{"formula": "CH3O on TiN(100) with mixed N/Ti termination", "case": "slab cell with a surface area of 1.07 nm²", "xc": "optB88-vdW//rev-vdW-DF2", "remark": "not checked against measurements; the surface itself rearranges; a forced packing, past saturation", "mean formation energy per adsorbate (12.1 per nm², against CH4(g), H2O(g) and H2(g)) [eV]": 0.59}
{"formula": "adlayer of EtCp on Ru(10-15)", "case": "slab cell with a surface area of 1.69 nm²", "xc": "RPBE//rev-vdW-DF2", "remark": "not checked against measurements", "mean formation energy per adsorbate (0.6 per nm², against CH4(g) and H2(g)) [eV]": 6.74, "mean formation energy per adsorbate (1.2 per nm², against CH4(g) and H2(g)) [eV]": 6.86, "mean formation energy per adsorbate (1.8 per nm², against CH4(g) and H2(g)) [eV]": 6.94, "mean formation energy per adsorbate (2.4 per nm², against CH4(g) and H2(g)) [eV]": 7.04, "mean formation energy per adsorbate (3.0 per nm², against CH4(g) and H2(g)) [eV]": 7.46, "mean formation energy per adsorbate (4.1 per nm², against CH4(g) and H2(g)) [eV]": 8.33}
{"formula": "F adlayer on the Pt(111) surface", "case": "slab cell with a surface area of 1.29 nm²", "xc": "rev-vdW-DF2", "mean formation energy per adsorbate (0.8 per nm², against F2(g)) [eV]": -1.94, "mean formation energy per adsorbate (2.3 per nm², against F2(g)) [eV]": -1.91, "mean formation energy per adsorbate (4.7 per nm², against F2(g)) [eV]": -1.86, "mean formation energy per adsorbate (7.0 per nm², against F2(g)) [eV]": -1.82, "mean formation energy per adsorbate (9.3 per nm², against F2(g)) [eV]": -1.79, "mean formation energy per adsorbate (11.7 per nm², against F2(g)) [eV]": -1.76}
{"formula": "an adlayer of (CH3)3CN on Si-terminated TaSi2(10-12)", "case": "2.04 nm² cell", "xc": "rev-vdW-DF2", "remark": "not checked against measurements; the surface itself rearranges; a forced packing, past saturation", "mean formation energy per adsorbate (4.4 per nm², against CH4(g), NH3(g) and H2(g)) [eV]": 2.67}
{"formula": "F/Mo3Si(110) adlayer system with atomic F on the Si termination", "case": "slab cell with a surface area of 1.35 nm²", "xc": "rev-vdW-DF2", "remark": "not checked against measurements; the surface itself rearranges; at best metastable in rev-vdW-DF2; may be far too high, as forms that rebuild the surface were set aside", "mean formation energy per adsorbate (20.0 per nm², against F2(g)) [eV]": -3.47}
{"formula": "O/ε-TaN(10-11) (atomic adlayer, N-terminated substrate)", "case": "slab cell with a surface area of 1.12 nm²", "xc": "r²SCAN+rVV10//rev-vdW-DF2", "remark": "not checked against measurements; the surface itself rearranges; at best metastable in rev-vdW-DF2; may be far too high, as forms that rebuild the surface were set aside", "mean formation energy per adsorbate (21.4 per nm², against O2(g)) [eV]": -2.47}
{"formula": "CH2CHCH2-covered Si-terminated CoSi2(111)", "case": "slab cell with a surface area of 1.12 nm²", "xc": "r²SCAN+rVV10//rev-vdW-DF2", "remark": "not checked against measurements; the surface itself rearranges; a forced packing, past saturation", "mean formation energy per adsorbate (9.0 per nm², against CH4(g) and H2(g)) [eV]": 3.97}
{"formula": "an adlayer of atomic N on Si-terminated NbSi2(10-12)", "case": "1.53 nm² cell", "xc": "rev-vdW-DF2", "remark": "not checked against measurements; the surface itself rearranges; at best metastable in rev-vdW-DF2; may be far too high, as forms that rebuild the surface were set aside", "mean formation energy per adsorbate (14.3 per nm², against N2(g)) [eV]": -0.69, "mean formation energy per adsorbate (15.0 per nm², against N2(g)) [eV]": -0.63}
{"formula": "Cl adlayer on the Rh(211) surface", "case": "slab cell with a surface area of 1.07 nm²", "xc": "optB88-vdW//rev-vdW-DF2", "mean formation energy per adsorbate (0.9 per nm², against Cl2(g)) [eV]": -2.47, "mean formation energy per adsorbate (3.7 per nm², against Cl2(g)) [eV]": -2.32, "mean formation energy per adsorbate (5.6 per nm², against Cl2(g)) [eV]": -2.19, "mean formation energy per adsorbate (7.5 per nm², against Cl2(g)) [eV]": -2.04, "mean formation energy per adsorbate (9.4 per nm², against Cl2(g)) [eV]": -1.80}
{"formula": "an adlayer of atomic B on W(110)", "case": "1.14 nm² cell", "xc": "RPBE//rev-vdW-DF2", "remark": "lies above a mixture of thinner and denser layers in rev-vdW-DF2", "mean formation energy per adsorbate (2.6 per nm², against BH3(g) and H2(g)) [eV]": -1.24, "mean formation energy per adsorbate (10.5 per nm², against BH3(g) and H2(g)) [eV]": -1.27, "mean formation energy per adsorbate (14.1 per nm², against BH3(g) and H2(g)) [eV]": -1.24, "mean formation energy per adsorbate (22.0 per nm², against BH3(g) and H2(g)) [eV]": -1.19}
{"formula": "an adlayer of SiH on Ir(111)", "case": "1.03 nm² cell", "xc": "optB88-vdW//rev-vdW-DF2", "remark": "lies above a mixture of thinner and denser layers in rev-vdW-DF2", "mean formation energy per adsorbate (11.6 per nm², against SiH4(g) and H2(g)) [eV]": -1.23, "mean formation energy per adsorbate (13.6 per nm², against SiH4(g) and H2(g)) [eV]": -0.89}
{"formula": "an adlayer of dmap on Al/Ni-terminated NiAl(110)", "case": "1.64 nm² cell, dmap: 1-dimethylamino-2-propoxide", "xc": "RPBE//rev-vdW-DF2", "remark": "not checked against measurements", "mean formation energy per adsorbate (0.6 per nm², against CH4(g), H2O(g), NH3(g) and H2(g)) [eV]": 5.47, "mean formation energy per adsorbate (1.2 per nm², against CH4(g), H2O(g), NH3(g) and H2(g)) [eV]": 5.71, "mean formation energy per adsorbate (1.8 per nm², against CH4(g), H2O(g), NH3(g) and H2(g)) [eV]": 5.76, "mean formation energy per adsorbate (2.4 per nm², against CH4(g), H2O(g), NH3(g) and H2(g)) [eV]": 6.10, "mean formation energy per adsorbate (3.0 per nm², against CH4(g), H2O(g), NH3(g) and H2(g)) [eV]": 6.08, "mean formation energy per adsorbate (4.3 per nm², against CH4(g), H2O(g), NH3(g) and H2(g)) [eV]": 6.46}
{"formula": "CHC adsorbed on Mo(111)", "case": "slab cell with a surface area of 1.2 nm²", "xc": "rev-vdW-DF2", "remark": "the surface itself rearranges; at best metastable in rev-vdW-DF2; a forced packing, past saturation", "mean formation energy per adsorbate (14.1 per nm², against CH4(g) and H2(g)) [eV]": 3.04}
{"formula": "adlayer of C* on ScSi(010) (Sc/Si termination, c < a < b)", "case": "slab cell with a surface area of 1.16 nm²", "xc": "rev-vdW-DF2", "remark": "not checked against measurements; the surface itself rearranges", "mean formation energy per adsorbate (12.0 per nm², against CH4(g) and H2(g)) [eV]": 2.06}
{"formula": "adlayer of WCp on Si-terminated tetragonal WSi2(112)", "case": "slab cell with a surface area of 1.66 nm²", "xc": "r²SCAN+rVV10//rev-vdW-DF2", "remark": "not checked against measurements; a forced packing, past saturation", "mean formation energy per adsorbate (4.8 per nm², against W(s), CH4(g) and H2(g)) [eV]": 5.70}
{"formula": "an adlayer of CHC on Ni/Si-terminated NiSi(111)", "case": "1.16 nm² cell", "xc": "optB88-vdW//rev-vdW-DF2", "remark": "not checked against measurements", "mean formation energy per adsorbate (0.9 per nm², against CH4(g) and H2(g)) [eV]": 3.02}